compound	case	functional	remark	result
one Br atom on free-standing graphene with a divacancy rebuilt as three pentagons and three heptagons	at the transition state for passing through	r2SCAN+rVV10	bonds of the sheet break open	wavenumber of the guest's highest vibration in the harmonic approximation (sheet immobilised) 411 cm^-1; 2nd highest harmonic normal-mode frequency of the guest with all host atoms fixed 333 cm^-1; harmonic wavenumber of the guest with the sheet held still, 3rd highest mode, negative if imaginary -119 cm^-1
one Se atom on free-standing monolayer h-BN with a four-atom hole (one N and its three neighbours) whose 6 rim atoms each carry one H	at the transition state for passing through	r2SCAN+rVV10	within the noise	harmonic wavenumber of the guest with the sheet held still, 3rd highest mode, negative if imaginary -36 cm^-1
one Cl atom on free-standing graphene with a single C vacancy whose 3 rim atoms are replaced by N	activated complex for permeation	r2SCAN+rVV10	bonds of the sheet break open	wavenumber of the guest's highest vibration in the harmonic approximation (sheet immobilised) 505 cm^-1; 2nd highest harmonic normal-mode frequency of the guest with all host atoms fixed 411 cm^-1; ω_harm of the guest (3rd highest mode, frozen sheet) 199 cm^-1
one H2 molecule on free-standing monolayer 1H-MoS2 with a vacancy of one Mo and all its six S neighbours	at the transition state for passing through	r2SCAN+rVV10	the gas bonds to the opening on its way, and may stay there; the molecule splits and forms again on the way; the molecule can also react with the sheet; within the noise	5th highest harmonic wavenumber of the guest species (membrane atoms fixed) 87 cm^-1